Computed values

Crystal	Symmetry	Functional	Result
Sn<sub>6</sub>V<sub>6</sub>Nb	P6/mmm	r²SCAN	Drude plasma frequency 2.30 eV; rms electron group velocity at E<sub>F</sub> 2.99 ×10⁵ m/s; ρλ 29.9 ×10⁻¹⁶ Ω m²; minimum plasma frequency 2.27 eV; highest plasma frequency ω<sub>p</sub> in any direction 2.35 eV; resistivity scaling figure of merit ρλ for the best axis 29.1 ×10⁻¹⁶ Ω m²
Sc<sub>2</sub>VO<sub>8</sub>As	I-4m2	r²SCAN	effective mass of electrons 2.00 m0
LuNaRb<sub>2</sub>Br<sub>6</sub>	Fm-3m	r2SCAN+rVV10	volume per atom 33.6 Å^3/atom
InH<sub>3</sub>Br<sub>6</sub>	R-3	r2SCAN+rVV10	minimum hydrogen–bromine bond distance d<sub>min</sub> 1.69 angstrom; minimum indium–bromine bond distance d<sub>min</sub> 2.69 angstrom
Sc2AlN	P63/mmc	r²SCAN	unsigned quadrupole coupling constant (QCC) of Al 19.4 MHz; highest nuclear quadrupole resonance frequency of aluminum 5.83 MHz; principal component of the electric field gradient at the nitrogen site 0.44 ×10²¹ V/m²; electric field gradient asymmetry η at the nitrogen nucleus 0.00; unsigned quadrupole coupling constant (QCC) of N 0.219 MHz; highest nuclear quadrupole resonance frequency of nitrogen 0.164 MHz
InMg<sub>2</sub>Ba<sub>8</sub>	C2/m	r²SCAN	product of resistivity and electron mean free path along the least favourable axis 89.5 ×10⁻¹⁶ Ω m²; current spin polarization 71 %
Zn<sub>3</sub>MgBa	P4<sub>2</sub>/mmc	r²SCAN	volume per atom 23.8 Å^3/atom
AlPt<sub>6</sub>Sr<sub>2</sub>P	R-3m	r²SCAN	volume per atom 20.3 Å^3/atom